Computed values

formula  case  theory  remark  result
Si(110) topped by SiO2 and then HfO2  Si dangling bond (backed by three Si, a centre of the Pb family) near the interface, 0.6 Å into the Si from interface 4, the lower (110) face of Si against SiO2, total charge 0, reaction: Si• + H2 → Si-H + H  DFT (r2SCAN)  one path at one site in one model; the released atom ends up bonded, not free; the same calculation in HSE06 missed its lab check  IS energy referenced to the separated reactants, neutral dangling bond and gas-phase H2 0.02 eV; relative energy of the transition state (zero: separated neutral dangling bond and H2 gas molecule) 0.90 eV; energy change from the isolated neutral dangling bond and gaseous H2 to the final state 0.07 eV
amorphous porous organosilicate (SiCOH) with a 2:3 molar ratio of methyl groups to silicon (Si27C18O45H54 structural model)  reaction Si-CH3 + HBr → Si-Br + CH4 of one molecule with one Si-CH3 bond, averaged over 3 representative bonds  r2SCAN on r2SCAN+rVV10 geometries  the same calculation in r2SCAN+rVV10 missed its lab check on reaction energies; the glass is a bond-switching model  reaction energy ΔE (from the isolated molecule and bare glass, byproduct released as gas, negative if favorable) -0.97 eV